DFT results

r2SCAN+rVV10 predicts that PuBrCl<sub>2</sub> (space group Cc, #9) has a spacing between the uppermost valence band and the next one of like spin of 0.00 eV and an energy separation between the spin-up and spin-down valence-band maxima of 2.03 eV.